We ran ωB97X-D3(BJ) on gaseous IrCp(CO)(thf)⁻ (doublet, in loosely held pieces, anion of: carbonyl(cyclopentadienyl)(tetrahydrofuran)iridium) and found that its shortest Ir-C distance is 1.799 Å.